Calculated properties

At the SevenNet-0 (machine-learned potential) level, a (001) slab of tetragonal ZrCrB (space group P4/nmm) (6.7-Å-thick slab) shows a surface energy γ of 1.3 J m⁻².